First-principles data

| Crystal | System | Functional | Remark | Result |
|---|---|---|---|---|
| the reaction SiCl2* → SiCl* + Cl* on Si-terminated C49-TiSi2(021) (axes a < c < b) | - | harmonic transition-state theory on r²SCAN+rVV10//rev-vdW-DF2 | the same calculation in rev-vdW-DF2 missed its lab check on barriers | log10(kf/s⁻¹) at 200 °C 6.2; log10(kf/s⁻¹) at 300 °C 7.3; log10(kf/s⁻¹) at 400 °C 8.0; log10 of the reverse rate constant in s⁻¹ at 300 °C, per site at unit coverages 1.0; log10 of the reactive sticking probability at 300 °C 0.0 |
| decomposition of surface-bound CH₃CH₂CH₃ to surface-bound CH₃CH₂CH₂ and hydrogen adatom on W(110) | - | harmonic transition-state theory on RPBE//rev-vdW-DF2 | the reactant is unbound in this method, so this means little | log10(kf/s⁻¹) at 200 °C 3.9; log10(kf/s⁻¹) at 300 °C 5.3; log10(kf/s⁻¹) at 400 °C 6.4 |
| reaction Al(dmap)(CH3)* → Al(dmap)* + CH3* on Al-terminated θ-CuAl2(001) | dmap: 1-dimethylamino-2-propoxide | harmonic transition-state theory on r²SCAN+rVV10//rev-vdW-DF2 | the same calculation in rev-vdW-DF2 missed its lab check on barriers | log10(kf/s⁻¹) at 200 °C 7.2; log10(kf/s⁻¹) at 300 °C 8.0; log10(kf/s⁻¹) at 400 °C 8.6; log10 of the reverse rate constant in s⁻¹ at 300 °C, per site at unit coverages 10.0 |
| reaction MoH2Cp2* → MoH2(Cp)* + (Cp)* on Mo(110) precovered with 11.4 H per nm² | 1.75 nm² cell | harmonic transition-state theory on r²SCAN+rVV10//rev-vdW-DF2 | the same calculation in rev-vdW-DF2 missed its lab check on clean surfaces' barriers; an adsorbed state may be short-lived; may be too fast, as any rise to the separated fragments isn't counted | log10(kf/s⁻¹) at 200 °C 12.0; log10(kf/s⁻¹) at 300 °C 12.1; log10(kf/s⁻¹) at 400 °C 12.1 |
| the reaction Co(iPr-amd)* → Co(CH3CH(CH2)NC(CH3)NCH(CH3)CH3)* + H* on Al/Co-terminated CoAl(110) | iPr-amd: N,N'-diisopropylacetamidinate | harmonic transition-state theory on optB88-vdW//rev-vdW-DF2 | the same calculation in rev-vdW-DF2 missed its lab check on barriers; the program warned about an electronic state | log10(kf/s⁻¹) at 200 °C 6.2; log10(kf/s⁻¹) at 300 °C 7.6; log10(kf/s⁻¹) at 400 °C 8.7; log10 of the reverse rate constant in s⁻¹ at 300 °C, per site at unit coverages 5.0 |
| the reaction CH2OH* → CH2* + OH* on Ni/Si-terminated NiSi(111) | - | harmonic transition-state theory on rev-vdW-DF2 | this method missed its lab check on barriers | log10(kf/s⁻¹) at 200 °C 6.9; log10(kf/s⁻¹) at 300 °C 8.0; log10(kf/s⁻¹) at 400 °C 8.8; log10 of the reverse rate constant in s⁻¹ at 300 °C, per site at unit coverages -7.0 |
| surface reaction cyclo[C(CHCH)CHCHCHCHCH](ads) → cyclo[C(CHC)CHCHCHCHCH](ads) + H(ads) on Ru(101̄5) | - | harmonic transition-state theory on rev-vdW-DF2 | this method missed its lab check on barriers | log10(kf/s⁻¹) at 200 °C 10.7; log10(kf/s⁻¹) at 300 °C 11.3; log10(kf/s⁻¹) at 400 °C 11.7; log10 of the reverse rate constant in s⁻¹ at 300 °C, per site at unit coverages 5.6 |
| the reaction CH3NH2* → CH2NH2* + H* on Ni-terminated δ-Ni2Si(100) (axes b < a < c) | - | harmonic transition-state theory on optB88-vdW//rev-vdW-DF2 | the same calculation in rev-vdW-DF2 missed its lab check on barriers | log10(kf/s⁻¹) at 200 °C 1.3; log10(kf/s⁻¹) at 300 °C 3.1; log10(kf/s⁻¹) at 400 °C 4.4; log10 of the reverse rate constant in s⁻¹ at 300 °C, per site at unit coverages 8.5; log10 of the reactive sticking probability at 300 °C -1.4 |
| the reaction CH2C(C)CH2* → CH2C(C)CH* + H* on Al-terminated RuAl(100) | - | harmonic transition-state theory on RPBE//rev-vdW-DF2 | - | log10(kf/s⁻¹) at 200 °C -6.2; log10(kf/s⁻¹) at 300 °C -2.8; log10(kf/s⁻¹) at 400 °C -0.4; log10 of the reverse rate constant in s⁻¹ at 300 °C, per site at unit coverages 9.5 |
| CH₃CH₂CO* + O* -> CH₃CHCO* + OH* on Co (0001) | - | harmonic transition-state theory on rev-vdW-DF2 | this method missed its lab check on barriers | log10 of the forward rate constant in site⁻¹ s⁻¹ at 200 °C and unit coverages 1.9; log10 of the forward rate constant in site⁻¹ s⁻¹ at 300 °C and unit coverages 3.8; log10 of the forward rate constant in site⁻¹ s⁻¹ at 400 °C and unit coverages 5.2; log10 of the reverse rate constant in s⁻¹ at 300 °C, per site at unit coverages 6.3 |
| the reaction Al(CH3CH(CH3)O)(CH3)2* → Al(CH3CH(CH3)O)(CH3)* + CH3* on Al-terminated γ-TiAl(110) | - | harmonic transition-state theory on r²SCAN+rVV10//rev-vdW-DF2 | the same calculation in rev-vdW-DF2 missed its lab check on barriers; the slab's lower magnetic state isn't used | log10(kf/s⁻¹) at 200 °C 12.3; log10(kf/s⁻¹) at 300 °C 12.4; log10(kf/s⁻¹) at 400 °C 12.4; log10 of the reverse rate constant in s⁻¹ at 300 °C, per site at unit coverages 12.0; log10 of the reactive sticking probability at 300 °C 0.0 |
| reaction Mo(N(CH3)2)4* → Mo(CH3NCH2)(N(CH3)2)3* + H* on Mo/N-terminated β-Mo2N(001) | - | harmonic transition-state theory on r²SCAN+rVV10//rev-vdW-DF2 | the same calculation in rev-vdW-DF2 missed its lab check on barriers; may include the slab's own magnetism | log10(kf/s⁻¹) at 200 °C 6.5; log10(kf/s⁻¹) at 300 °C 7.6; log10(kf/s⁻¹) at 400 °C 8.3; log10 of the reverse rate constant in s⁻¹ at 300 °C, per site at unit coverages 3.6; log10 of the reactive sticking probability at 300 °C 0.0 |
| SiHOC(CH₃)(CHC(CH₃)(O))(a) → SiOC(CH₃)(CHC(CH₃)(O))(a) + H(a) on NiSi₂ (111) with Si termination | - | harmonic transition-state theory on rev-vdW-DF2 | this method missed its lab check on barriers | log10(kf/s⁻¹) at 200 °C 6.8; log10(kf/s⁻¹) at 300 °C 8.0; log10(kf/s⁻¹) at 400 °C 8.9; log10 of the reverse rate constant in s⁻¹ at 300 °C, per site at unit coverages 9.2 |
| CH₃C(O)CC(CH₃)O* dissociation to CH₃C(C)O* + CH₃CO* over the Ru/Si-terminated CsCl-type RuSi(110) slab | - | harmonic transition-state theory on r²SCAN+rVV10//rev-vdW-DF2 | the same calculation in rev-vdW-DF2 missed its lab check on barriers | log10(kf/s⁻¹) at 200 °C 2.2; log10(kf/s⁻¹) at 300 °C 3.9; log10(kf/s⁻¹) at 400 °C 5.1; log10 of the reverse rate constant in s⁻¹ at 300 °C, per site at unit coverages 7.5 |
| reaction CH3NH2* → CH2NH2* + H* on Si-terminated ZrSi2(021) (axes c < a < b) | - | harmonic transition-state theory on rev-vdW-DF2 | this method missed its lab check on barriers | log10(kf/s⁻¹) at 200 °C 1.5; log10(kf/s⁻¹) at 300 °C 3.4; log10(kf/s⁻¹) at 400 °C 4.7; log10 of the reverse rate constant in s⁻¹ at 300 °C, per site at unit coverages -2.8; log10 of the reactive sticking probability at 300 °C -4.7 |
| the reaction ZnF* → Zn* + F* on Ir(111) | - | harmonic transition-state theory on optB88-vdW//rev-vdW-DF2 | the same calculation in rev-vdW-DF2 missed its lab check on barriers | log10(kf/s⁻¹) at 200 °C 3.1; log10(kf/s⁻¹) at 300 °C 4.6; log10(kf/s⁻¹) at 400 °C 5.6; log10 of the reverse rate constant in s⁻¹ at 300 °C, per site at unit coverages 11.9 |
| formation of SiN(C(CH₃)(NCH(CH₃)₂))(CH(CH₃)₂)* and Cl* from SiClN(C(CH₃)(NCH(CH₃)₂))(CH(CH₃)₂)* on the CoSi₂(111) surface terminated by Si atoms | - | harmonic transition-state theory on r²SCAN+rVV10//rev-vdW-DF2 | the same calculation in rev-vdW-DF2 missed its lab check on barriers; the saddle is mainly another motion than the bond's breaking | log10(kf/s⁻¹) at 200 °C 3.2; log10(kf/s⁻¹) at 300 °C 4.9; log10(kf/s⁻¹) at 400 °C 6.0; log10 of the reverse rate constant in s⁻¹ at 300 °C, per site at unit coverages 1.0 |
| SiClN(CH₃)₂(a) → N(CH₃)₂(a) + SiCl(a), CoSi(100), Co/Si termination | - | harmonic transition-state theory on RPBE//rev-vdW-DF2 | - | log10(kf/s⁻¹) at 200 °C 2.5; log10(kf/s⁻¹) at 300 °C 4.4; log10(kf/s⁻¹) at 400 °C 5.8; log10 of the reverse rate constant in s⁻¹ at 300 °C, per site at unit coverages 5.4 |
| reaction Cu(iPr-amd)* → Cu* + iPr-amd* on Cu(111) | iPr-amd: N,N'-diisopropylacetamidinate | harmonic transition-state theory on optB88-vdW//rev-vdW-DF2 | the same calculation in rev-vdW-DF2 missed its lab check on barriers | log10(kf/s⁻¹) at 200 °C 8.0; log10(kf/s⁻¹) at 300 °C 8.8; log10(kf/s⁻¹) at 400 °C 9.3; log10 of the reverse rate constant in s⁻¹ at 300 °C, per site at unit coverages 10.4; log10 of the reactive sticking probability at 300 °C 0.0 |
| loss of one I atom from adsorbed SiHI₃ to the surface, forming SiHI₂* and I*, on Si-terminated Mo₃Si(110) | - | harmonic transition-state theory on r²SCAN+rVV10//rev-vdW-DF2 | the same calculation in rev-vdW-DF2 missed its lab check on barriers; it probably has a faster way to split | log10(kf/s⁻¹) at 200 °C 9.2; log10(kf/s⁻¹) at 300 °C 9.7; log10(kf/s⁻¹) at 400 °C 10.1; log10 of the reverse rate constant in s⁻¹ at 300 °C, per site at unit coverages 5.6; log10 of the reactive sticking probability at 300 °C 0.0 |
| reaction Mo((CH3)3CN)2(N(CH3)2)2* → Mo((CH3)3CN)2(CH3NCH2)(N(CH3)2)* + H* on Si-terminated tetragonal MoSi2(112) | - | harmonic transition-state theory on RPBE//rev-vdW-DF2 | the surface itself rearranges; the barrier may be far too high, as the path may not begin at the reactant's lowest pose | log10(kf/s⁻¹) at 200 °C -10.1; log10(kf/s⁻¹) at 300 °C -6.4; log10(kf/s⁻¹) at 400 °C -3.7; log10 of the reverse rate constant in s⁻¹ at 300 °C, per site at unit coverages -8.7; log10 of the reactive sticking probability at 300 °C -29.9 |
| reaction Ta(NH)* → Ta* + NH* on N-terminated ε-TaN(10-11) | - | harmonic transition-state theory on rev-vdW-DF2 | this method missed its lab check on barriers; the saddle has no imaginary mode on a rigid slab; the barrier may be far too high, as the path may not begin at the reactant's lowest pose | log10(kf/s⁻¹) at 200 °C 1.5; log10(kf/s⁻¹) at 300 °C 3.5; log10(kf/s⁻¹) at 400 °C 4.9; log10 of the reverse rate constant in s⁻¹ at 300 °C, per site at unit coverages 7.8 |
| the reaction Ti(Cp)* + H* → Ti* + CpH* on Al-terminated Al3Ti(110) | - | harmonic transition-state theory on r²SCAN+rVV10//rev-vdW-DF2 | the same calculation in rev-vdW-DF2 missed its lab check on barriers; the saddle is only one stage's, and another may be higher; DFT didn't follow the whole path | log10 of the forward rate constant in site⁻¹ s⁻¹ at 200 °C and unit coverages -21.1; log10 of the forward rate constant in site⁻¹ s⁻¹ at 300 °C and unit coverages -15.3; log10 of the forward rate constant in site⁻¹ s⁻¹ at 400 °C and unit coverages -11.2; log10 of the reverse rate constant in s⁻¹ at 300 °C, per site at unit coverages 6.5 |
| C₂H₂* → CHC* + H* on Si/Ti-terminated Ti₅Si₃(0001) | - | harmonic transition-state theory on optB88-vdW//rev-vdW-DF2 | the same calculation in rev-vdW-DF2 missed its lab check on barriers; the program warned about an electronic state; its magnetic state may differ from rev-vdW-DF2's; the barrier may be too low, as DFT didn't follow the whole path | log10(kf/s⁻¹) at 200 °C 2.5; log10(kf/s⁻¹) at 300 °C 4.4; log10(kf/s⁻¹) at 400 °C 5.7; log10 of the reverse rate constant in s⁻¹ at 300 °C, per site at unit coverages -1.7 |